Calculated properties

compound	case	method	remark	result
α-cristobalite SiO2(101) surface with 4.9 single silanol groups per nm²	band of the O-H stretch of hydrogen-bonded OH bonded to Si (the lower in wavenumber of 2 such; one mode per cell) at the reacting site after the step O-HfCl3* + glycol → O-HfCl2(OCH2CH2OH)* + HCl (earlier: HfCl4 binds at O-H and loses Cl as HCl), 1.6 nm² cell	DFT (PBEsol)	such values missed their lab check in r2SCAN+rVV10; another conformer than in r2SCAN+rVV10; the product may have lower forms	harmonic vibrational wavenumber ν̃ 2982 cm⁻¹
a free-standing (110) film of 6 cation layers cut from tetragonal (P42/nmc) HfO2	indexed on a 3.6 × 3.6 × 5.2 Å cell, with 1 × (O replaced by NH) on each face per 26 Å² cell	one-shot HSE06 on r²SCAN+rVV10 orbitals and geometries	not checked against measurements; the film left that phase as it relaxed, and what it became depends on the search; the bare film was held to its symmetry	ΔE per O → NH substitution vs. the bare slab (NH3 in, H2O out, negative if favorable) -0.319 eV